| Crystal | Functional | Remark | Dissociation energy at 0 K [eV] |
|---|---|---|---|
| gas-phase dissociation Si(NEt2)(OMe)3⁺ → Si(OMe)3⁺ + NEt2 | ωB97M-V//ωB97X-D3(BJ) | not checked against measurements | 2.85 |
| the gas-phase dissociation RuH2Cl2⁻ → RuHCl2⁻ + H | ωB97M-V//ωB97X-D3(BJ) | not checked against measurements | 2.49 |
| the gas-phase dissociation RhMeCl⁺ → RhMe⁺ + Cl | ωB97M-V//ωB97X-D3(BJ) | not checked against measurements | 2.24 |
| gas-phase dissociation SiH2(SiMe3)⁺ → SiH(SiMe3)⁺ + H | ωB97M-V//ωB97X-D3(BJ) | not checked against measurements | 3.50 |
| gas-phase dissociation BMe(NMe2)⁻ → BMe + NMe2⁻ | ωB97M-V//ωB97X-D3(BJ) | not checked against measurements; more diffuse functions might bind the anion more; the ion is at best metastable | 3.47 |
| the gas-phase dissociation HfCp2(OH)⁻ → HfCp(OH)⁻ + Cp | ωB97M-V//ωB97X-D3(BJ) | not checked against measurements; more diffuse functions might bind the anion more; the ion is at best metastable | 4.08 |
| gas-phase dissociation ZrCp2Me2⁻ → ZrCp2Me⁻ + CH3 | ωB97M-V//ωB97X-D3(BJ) | not checked against measurements; a ground state's spin is unsure | 2.65 |
| gas-phase dissociation BCl3(PH3)⁺ (in loosely held pieces) → BCl2(PH3)⁺ + Cl | ωB97M-V//ωB97X-D3(BJ) | not checked against measurements; DFT may falsely share the charge between the ion's pieces | 1.17 |
| bond cleavage in isolated Sr(O$_2$CH)$_2$⁻ giving Sr(O$_2$CH)⁻ + O$_2$CH | ωB97M-V//ωB97X-D3(BJ) | not checked against measurements | 5.20 |
| gas-phase dissociation Ti(C5Me5)(OMe)2⁻ → Ti(C5Me5)(OMe) + OCH3⁻ | ωB97M-V//ωB97X-D3(BJ) | not checked against measurements; a ground state's spin is unsure; more diffuse functions might bind the anion more; the ion is at best metastable | 2.94 |
| formation of the H⁺ fragment ion from gaseous Ru(O)H⁺ by neutral loss of RuO | ωB97M-V//ωB97X-D3(BJ) | not checked against measurements; a ground state's spin is unsure | 7.22 |
| gas-phase dissociation Zr(SH)3⁻ (rearranged) → Zr(SH)2 + SH⁻ | ωB97M-V//ωB97X-D3(BJ) | not checked against measurements; a ground state's spin is unsure | 5.03 |
| the gas-phase dissociation WO2(OEt)2⁻ → WO(OEt)2⁻ + O | ωB97M-V//ωB97X-D3(BJ) | not checked against measurements | 7.25 |
| gas-phase elimination of atomic chlorine from BFCl$_2$⁺ yielding BFCl⁺ | ωB97M-V//ωB97X-D3(BJ) | not checked against measurements | 1.26 |
| dissociation of gas-phase AuI⁺ into Au⁺ and I | ωB97M-V//ωB97X-D3(BJ) | not checked against measurements; includes a large, rough spin-orbit shift | 2.23 |
| gas-phase dissociation ZnEt2(SMe2)⁻ (in loosely held pieces) → ZnEt(SMe2) + C2H5⁻ | ωB97M-V//ωB97X-D3(BJ) | not checked against measurements; more diffuse functions might bind the anion more; the ion is at best metastable; a dipole-bound anion wouldn't show in this basis | 2.59 |